According to DFT-PBEsol, GaAl3P2Sb2 [Amm2] has a compression modulus of 67 GPa.
At the DFT-r2SCAN level, Al$_5$Ru$_2$Ta [#139] (under 6 GPa pressure) shows a compression modulus of 178 GPa.